DFT results

clean TiN(100), reaction [C6H13S]* + MoO2Cl2 → Cl* + [C6H13S]MoO2Cl at a full inhibitor layer of hexanethiol (bound by HexSH → C6H13S* + ½ H2; 5.6 per nm²), 1.78 nm² supercell, gas pressure 10 Pa | transition-state theory on optB88-vdW//r2SCAN+rVV10 (remark: not checked against measurements; from a constrained structure, not a true saddle; the top may be a constrained point on the way into the layer; with estimated vibrations) | log10 of the reactive sticking coefficient at 400 °C: -18.3
clean (10-10) surface of ruthenium, reaction H2 → H* + H*, 0.92 nm² supercell, gas pressure 10 Pa | transition-state theory on rev-vdW-DF2//r2SCAN+rVV10 (remark: r2SCAN+rVV10 missed its lab check on barriers; its electronic state is in doubt; no saddle was found; r2SCAN+rVV10's magnetism here may be an artefact) | log10 of the reactive sticking coefficient at 250 °C: 0.0
clean (110) surface of molybdenum, reaction Mo(PhEt)2 → C16H19Mo* + H* (by C-H scission; Mo(PhEt)2 = bis(ethylbenzene)molybdenum) at a full inhibitor layer of pyridine (bound by pyridine → C5H4N* + ½ H2; 4.6 per nm²), less one molecule per cell,, 1.54 nm² supercell, gas pressure 10 Pa | transition-state theory on optB88-vdW//r2SCAN+rVV10 (remark: not checked against measurements; a spectator ligand has slipped on or left its metal; a structure isn't fully relaxed; with estimated vibrations) | log10 of the reactive sticking coefficient at 250 °C: -13.1
gas-phase abstraction Cu(acac)2 + CH3 → Cu(CH3C(O)CHC(CH2)O)(acac) + CH4, acac: acetylacetonate | transition-state theory with Eckart tunneling on ωB97M-V//ωB97X-D3(BJ) (remark: not checked against measurements) | high-pressure-limit log₁₀(reaction efficiency per collision) at 100 °C: -8.4 | high-pressure-limit log₁₀(reaction efficiency per collision) at 200 °C: -7.5 | high-pressure-limit log₁₀(reaction efficiency per collision) at 300 °C: -6.8 | high-pressure-limit log₁₀(reaction efficiency per collision) at 400 °C: -6.3
SiC (4H polytype, (0001) surface, one OH bound to each top Si), reaction O-H* + Hf(NMe2)4 → O-Hf(NMe2)3* + HNMe2 (with further changes of bonds; Hf(NMe2)4 = tetrakis(dimethylamido)hafnium), 0.98 nm² supercell, gas pressure 10 Pa | transition-state theory on r2SCAN+rVV10 (remark: this method missed its lab check on sticking probabilities; no saddle was found; on the hexagonally stacked one of this polytype's two terraces) | log10 of the reactive sticking coefficient at 250 °C: -0.4
a-SiO2 with an OH site density of 4.1 sites/nm², reaction [C4H9O3P]H* + Hf(NEtMe)4 → [C4H9O3P]Hf(NEtMe)3* + HNEtMe (Hf(NEtMe)4 = tetrakis(ethylmethylamido)hafnium) at a full inhibitor layer of butylphosphonic acid (bound by BuPO3H2 + OH* → PC4H10O3* + H2O; 3.4 per nm²), less one molecule per cell,, 1.45 nm² supercell, gas pressure 10 Pa | transition-state theory on HSE06-D3(BJ)//r2SCAN+rVV10 (remark: not checked against measurements; an upper limit; one patch of a glass that a learned potential made; the slab has a lower form; with estimated vibrations) | log10 of the reactive sticking coefficient at 250 °C: 0.0
hydroxylated m-ZrO2(-111), bridging OH coverage 4.5 nm⁻², reaction O-H* + MoOCl4 → O-MoOCl3* + HCl, 1.33 nm² supercell, gas pressure 10 Pa | transition-state theory on rev-vdW-DF2//r2SCAN+rVV10 (remark: this method missed its lab check on sticking probabilities; a lower path may exist) | log10 of the reactive sticking coefficient at 250 °C: 0.0